Q: What does r²SCAN give for LaAlB4 [Pbam, No. 55]?
A: The total magnetic moment per atom is 0.00 Bohr magnetons per atom.

Task: estimate the r2SCAN+D4 result for Al2SiS2 [R-3m, No. 166].
Answer: ΔH_f -0.80 eV atom⁻¹

Task: estimate the r²SCAN result for the KIn4(112) surface [I4/mmm, No. 139].
Answer: E_surf 0.46 J m⁻²

Task: estimate the r²SCAN result for Nb11MnSi24 [C222, No. 21].
Answer: theoretical density 5.61 g/cc, E_hull (compound itself excluded from the hull) 23 meV atom⁻¹, cohesive energy E_c 5.65 eV atom⁻¹ and electronic DOS g(E_F) 0.30 per eV per atom

Task: estimate the r²SCAN result for CrSn6Ge6Te13 [R3, No. 146].
Answer: average volume per atom 29.7 Å^3/atom

Task: estimate the r2SCAN+rVV10 result for the (001) facet of TaO(BO3) [Imma, No. 74].
Answer: E_surf 0.67 J m⁻²

Task: estimate the DD-RSH-CAM, as a correction to r2SCAN+rVV10 result for the BiInF8(001) surface [P-1, No. 2].
Answer: ionisation energy (DD-RSH-CAM) 14.83 eV and electron affinity (EA) from the DD-RSH-CAM hybrid functional 6.71 eV

Task: estimate the r²SCAN result for the PbLa2S4(211) surface [I-42d, No. 122].
Answer: E_surf 0.62 J m⁻²

Q: What does r2SCAN+rVV10, with faces that a learned potential relaxed and DFT didn't give for InS [Cm]?
A: The E_form of a 5 nm particle from MLFF-relaxed slabs not re-relaxed in DFT is -0.563 eV atom⁻¹.

Q: What does HSE06 give for Sr4BeSb2Te2 [P42/mmc]?
A: The calculated E_gap is 1.09 eV.

Task: estimate the r2SCAN+D4 result for HfMo6S14I4Br2Cl6 [C2/m, No. 12].
Answer: elongation ratio of the Wulff shape 1.15, flatness of the equilibrium crystal habit 2.3, fractional area of the dominant set of symmetry-equivalent faces on the Wulff polyhedron 24 %, mean surface energy of the equilibrium morphology 0.16 J m⁻² and E_form (5 nm NP) -0.825 eV atom⁻¹

Task: estimate the r²SCAN result for FeAu2Al2 [I4/mmm, No. 139].
Answer: modulus of rigidity (G) 51 GPa and Young's modulus 137 GPa